Calculated properties

- clean InSb (110), neutral Mg atom on In's site, 1.80 nm² cell: r2SCAN+rVV10 mean length of the Mg atom's bonds to the host (in the top atomic layer) 2.78 Å, mean length of the Mg atom's bonds to the host (in the second atomic layer) 2.83 Å, mean length of the Mg atom's bonds to the host (in the third atomic layer) 2.79 Å, mean length of the Mg atom's bonds to the host (in the fourth atomic layer) 2.79 Å, mean length of the Mg atom's bonds to the host (in the sixth atomic layer) 2.79 Å